Compound  Symmetry  Case  Theory  Remark  Result
nitrogen dangling bond with two Ga neighbours and one Al neighbour plus an added F atom, near the interface of Si$_3$N$_4$ grown on the polar faces of Al$_{0.25}$Ga$_{0.75}$N  -  1.0 Å into the Al0.25Ga0.75N from interface 2, the N face, (000-1), of Al0.25Ga0.75N against Si3N4  r²SCAN  one site in one model; shallow levels aren't counted; a lower structure may be missing; the passivant doesn't stay bonded at the defect; the defect moves or rebonds away from this site; its depth differs with its charge  charge state with minimum formation energy at the Al$_{0.25}$Ga$_{0.75}$N VBM -1 e; stable charge state at the CBM of Al$_{0.25}$Ga$_{0.75}$N -2 e
bare Rh(111)  -  ordered monolayer of the alcohol C4H10O (R-OH → RO* + ½ H2, R = butyl), 4.6 molecules per nm², 2 per cell  BEEF-vdW on rev-vdW-DF2 geometries  not checked against measurements  reaction energy per molecule relative to the uncoated surface and gas-phase molecules (negative = favorable) -0.18 eV; Φ$_{bare}$ 5.36 eV
O_i near the Al$_2$O$_3$/GaN(0001) interface  -  3.8 Å into the amorphous Al2O3 from interface 1, the Ga face, (0001), of GaN against Al2O3, bonded to 2 Al + 1 Ga at charge 0, bonded to 2 Al + 1 Ga at charge -2  HISS  one site in one model; includes a wider rearrangement of the stack; the defect moves or rebonds away from this site; the same calculation in HSE06 missed its lab check  (0/-2) charge transition level above the VBM of GaN 1.25 eV
surface reaction CH$_2$N(a) → HCN(a) + H(a) on the Si termination of Mo$_3$Si(110) in the presence of 17.7 preadsorbed Si atoms per nm²  -  1.35 nm² cell  optB88-vdW//rev-vdW-DF2  the same calculation in rev-vdW-DF2 missed its lab check on clean surfaces' barriers; the surface itself rearranges; the layer rearranges into a lower form than its reference; the search may have missed a lower arrangement of the layer  E$_a$,rev (from separately adsorbed products) 1.01 eV
zincblende BN  -  titanium-for-boron substitution, charge 0, spin 1/2, about D2d symmetry, nucleus: B with 4 N at 1.53 to 1.58 Å, 2.61 Å from the atom with the most spin, mean of 4 alike  r2SCAN on HSE06 geometries  in a test radical the isotropic part was over 25% off the all-electron value  ¹¹B isotropic HFCC -0.11 MHz; ¹¹B anisotropic hyperfine constant b (A∥ = a + 2b) 1.23 MHz
tetragonal O$_3$SrTi  -  palladium-for-titanium substitution, charge -1, spin 1/2, about C1 symmetry, nucleus: Sr with 12 O at 2.56 to 2.90 Å, 3.39 Å from the atom with the most spin  PBEsol on HSE06 geometries  some of the distortion may be the host's own  net spin within the atom's Voronoi cell -0.001 electrons
solid Cr(C11H14)(CO)3 (C11H14 has SMILES CC1Cc2ccccc2C1C)  -  molecular crystal, space group P212121, 4 formula units per primitive cell  r2SCAN+rVV10//rev-vdW-DF2  the same calculation in rev-vdW-DF2 missed its lab check on differences between like compounds  energy of sublimation in the static-lattice approximation 119.1 kJ mol⁻¹; enthalpy of sublimation at 298 K 113.3 kJ mol⁻¹
BiSbTe$_3$  #10  vanadium-for-bismuth substitution, an ordered alloy  HSE06  a further charge may be stable; this method missed its lab check  max. stable charge state q 0.00 e; lowest stable net charge -1 e
Al$_7$InN$_8$  #8  platinum-for-aluminum substitution, an ordered alloy, on the 2a site with 4 N neighbours at a mean 1.91 Å  DD-RSH-CAM  spin-orbit coupling matters here, and is left out; less sure for a partly filled d or f shell; a charge may not be stable  (3+/2+) level relative to the valence band maximum 0.07 eV; (3+/2+) level's depth below the conduction band minimum 5.15 eV
product complex of the gas-phase ligand exchange Ir(hfac)(CO)2 + Al(CH3)3 → Ir(CH3)(CO)2 + Al(hfac)(CH3)2  -  singlet; hfac: hexafluoroacetylacetonate  ωB97X-D3(BJ)  -  Al-O bond distance (bond that forms during the reaction) 1.87 Å; MBO(Al–O) for the bond formed during the reaction 1.33
amorphous Ga-Zn oxide (Ga:Zn = 1:5)  -  O atom (bonded to 1 Ga and 3 Zn; 3.92 Å from the defect) at interstitial H (charge -1; as a hydroxyl; nearest metals Zn at 2.5 Å, Zn at 2.6 Å, Zn at 2.7 Å, Zn at 2.8 Å and Zn at 2.9 Å)  HSE06 on r2SCAN geometries  such values missed their lab check; a learned potential made the glass; metals trap two of the electrons, and in HSE06 such forms are almost never as stable as charge +1; includes a lasting rearrangement of the glass  C_Q (e²qQ/h) of ¹⁷O 3.43 MHz
adsorbed MoF$_5$ on tetragonal MoSi$_2$(112) (Si termination, 14.5 F/nm² preadsorbed)  -  1.24 nm² cell  r2SCAN+rVV10//rev-vdW-DF2  the same calculation in rev-vdW-DF2 missed its lab check on clean surfaces; the surface itself rearranges; the layer rearranges into a lower form than its reference; an adsorbed state may be short-lived; it may split as it lands; the layer has a lower arrangement that the search missed; may include a further rebuilding of the surface  chemisorption or physisorption energy (negative if bound) -0.98 eV
regular Si atom (as a self-trapping site) near the interface of amorphous HfO2 on amorphous SiO2  -  2.2 Å into the amorphous SiO2 from interface 1, at a site bonded to 4 O  HISS  one site in one model; shallow levels aren't counted; a charge that is stable in HSE06 wasn't tried in r2SCAN  stable charge state at the VBM of amorphous HfO$_2$ 0.00 e; equilibrium charge state at E$_F$ = E$_C$ in a-HfO$_2$ -2 e
B$_2$Ta  #191  Cl at a vacancy trap on the B sublattice  PBEsol on rescaled r2SCAN geometries  not checked against measurements; the real crystal is probably full of vacancies, unlike this ideal one; the small cell strains the interstitial, raising its energy  common logarithm of the vacancy content per matrix atom that puts half of the Cl in Cl–vacancy complexes at 100 °C -35.2; common logarithm of the vacancy content per matrix atom that puts half of the Cl in Cl–vacancy complexes at 400 °C -20.0; common logarithm of the vacancy content per matrix atom that puts half of the Cl in Cl–vacancy complexes at 800 °C -12.9
oxidative insertion of Ru(dmbd)(CO)$_2$ into CH$_3$CH$_2$I affording Ru(C$_2$H$_5$)(dmbd)I(CO)$_2$ in the gas phase  -  dmbd: 2,3-dimethylbutadiene  ωB97X-D3(BJ)  -  ZPE contribution to the enthalpy of reaction 5.7 kJ mol⁻¹
InAs(110) (clean surface)  -  etch step CH3F(g) → CH3 (on 1 As) + F (on 1 In) (CH3F breaking its C-F bond), 1.57 nm² cell  RPBE//r2SCAN+rVV10  not checked against measurements  activation energy from the adsorbed state 0.87 eV; relative TS energy (separated reactants = 0) 0.87 eV; energy barrier for the reverse reaction 1.58 eV